ZnMoO4 in P2/c by DFT (r2SCAN) → r2SCAN high-frequency relative permittivity 5.47
Ta7Cu3O19 in P63/m by DFT (r2SCAN) → r2SCAN high-frequency relative permittivity 6.07